Simulation summary

At the r²SCAN ΔSCF on HSE06 geometries level, an O atom (bonded to 1 Si at 1.59 Å and 1 Ga at 1.84 Å with an angle of 145°; 1.0 Å into the amorphous Al2SiO5 from the interface at the Ga face (0001) of GaN) in a stack of Al2SiO5/GaN(0001) (remark: atoms' shifts narrowly missed their lab check; one small model of the interface) shows a core-level O 1s binding-energy shift (relative to the mean line inside the amorphous Al2SiO5) of -1.19 eV.
According to ωB97M-V without VV10//ωB97X-D3(BJ), gaseous Ru(allyl)I(CO)3 (name: (allyl)tricarbonyliodoruthenium) has a dipole moment of 4.45 D.
At the DD-PBE0 level, N_O in amorphous In-Ga-Zn-O (In:Ga:Zn = 4:2:3) (Fermi level at the conduction band minimum, against ½N2 and ½O2) (remark: a learned potential made the glass; not checked against measurements, and a related check on crystals missed; a single hole may be bound too weakly) shows a standard deviation over sites of the formation energy (charge 0) of 0.23 eV.
According to r²SCAN on HSE06 geometries, a Cr substitutional on In in c-indium oxide (charge +1, spin 1, on the In site with 6 O at a mean 2.19 Å, about C2 symmetry, nucleus: O with 1 Cr at 1.91 Å and 3 In at 2.26 to 2.32 Å, 1.91 Å from the atom with the most spin, mean of 2 alike) (remark: in a test radical the isotropic part was over 25% off the all-electron value) has an isotropic ¹⁷O hyperfine coupling a of 1.93 MHz and an axial ¹⁷O hyperfine coupling b (A∥ = a + 2b) of 4.60 MHz.
At the rev-vdW-DF2 level, the band of the O-H stretch of weakly hydrogen-bonded OH bonded to Si (one mode per cell) at the reacting site before the step O-H* + Ru(EtCp)(dmpd) → O-Ru(EtCp)* + Hdmpd (dmpd = 2,4-dimethylpentadienyl) on α-cristobalite SiO2(101) with 4.9 single silanols per nm² (1.6 nm² cell) (remark: not checked against measurements) shows an infrared intensity (per cell, field normal to the surface) of 17 km/mol.
At the transition-state theory on optB88-vdW//r²SCAN+rVV10 level, the reaction MoO2Cl2 → MoO2Cl* + Cl* on bare tetragonal W2N(001), of the β-Mo2N type (1.46 nm² cell, gas at 10 Pa) (remark: r2SCAN+rVV10 missed its lab check on sticking probabilities; a lower path may exist; its electronic state is in doubt; the product is barely a minimum; the slab has a lower form) shows a log10 of the reverse rate constant in s⁻¹ (250 °C) of 12.1.
According to scalar-relativistic Hartree-Fock, the He–La pair (neutral atoms, isolated) (lowest electronic state found, spin-unrestricted) (remark: unlike r2SCAN's) has a net number of unpaired spins (0.1 Å apart) of 3, a net number of unpaired spins (0.15 Å apart) of 1, a net number of unpaired spins (0.2 Å apart) of 1, a net number of unpaired spins (0.25 Å apart) of 1, a net number of unpaired spins (0.3 Å apart) of 1 and a net number of unpaired spins (0.5 Å apart) of 1.
According to PBEsol ΔSCF on r²SCAN+rVV10 geometries, a Cl atom (bonded to Hf of the surface) of reacted HfCl4 (split into Cl3Hf (on Hf and O) and Cl (on Hf)) on hydroxylated m-HfO2(-111) with terminal and bridging OH coverages of 2.3 and 2.3 nm⁻² (coverage 0.76 per nm²) (remark: not checked against measurements; other products may be lower) has a core-level Cl 2p3/2 binding-energy shift (relative to Cl bonded to Hf in gaseous HfCl4) of -3.49 eV.